Calculated properties

According to r2SCAN, the Σ = 9 (114) symmetric tilt boundary about [1-10] in bcc molybdenum decorated with interstitial oxygen (0 K tensile test normal to the grain boundary with no lateral cell relaxation, one O atom for every 0.21 nm² of boundary, 36-site bicrystal model measuring 4.5 Å in its narrowest direction with a boundary every 14 Å) (remark: not checked against measurements) has a relative change in ideal tensile strength, (σ_max − σ_max(clean GB))/σ_max(clean GB) of -20.2 %.